Computed values

r2SCAN+U gives monoclinic F4SnV (C2/c) a ΘCW of -45 K. DFT (r2SCAN) gives V2Pt9Ga (P4/mmm) a D(EF) of 0.60 per eV per atom. DFT (r2SCAN) gives cubic AlCrV6 (Pm-3) a compression modulus of 166 GPa. r2SCAN+U+rVV10 shifted to the HSE06 gap gives trigonal AgBr6MnRb (P312) a computed absorption edge offset above Eg of 0.18 eV, a threshold energy for direct absorption of 10 per micrometer of 0.79 eV, a direct absorption coefficient at 589 nm of 15 per μm and a limiting efficiency of a 0.5-micrometre-thick solar cell based on the direct absorption spectrum of 12.9 %.